Simulation summary

In2WO5 [P21/c] by r2SCAN -> computed minimum direct band gap 2.17 eV
monoclinic gadolinium disilicate [P2₁/c, #14] by HSE06 -> computed minimum direct band gap 6.43 eV, computed E_gap with SO coupling 6.27 eV
Al2CO [I-42d] by HSE06 -> computed minimum direct band gap 3.28 eV
monoclinic WIrSe₅ [P2₁, #4] by r²SCAN+rVV10 -> computed minimum direct band gap 0.35 eV
trigonal Mg₄Bi₂O₉ [P3̄c1, #165] by HSE06 -> computed minimum direct band gap 2.85 eV
triclinic AcS₂ [P1̄, #2] by HSE06 -> computed minimum direct band gap 2.28 eV
monoclinic MoSr₂OS₃ [P2₁, #4] by r2SCAN -> computed minimum direct band gap 0.21 eV
monoclinic TiHfSbSe₆ [C2/m, #12] by r²SCAN+rVV10 -> computed minimum direct band gap 0.38 eV
orthorhombic Mg₂PbO₄ [Imma, #74] by HSEsol -> computed minimum direct band gap 2.08 eV, mass density 6.48 g/cm3
monoclinic Sc₃Se₅ [C2/m, #12] by r²SCAN+rVV10 -> computed minimum direct band gap 0.73 eV
cubic Mg₄B₆O₁₃ [I4̄3m, #217] by HSE06 -> computed minimum direct band gap 6.97 eV
monoclinic Tl₄O₄C [P2₁, #4] by r2SCAN -> computed minimum direct band gap 2.21 eV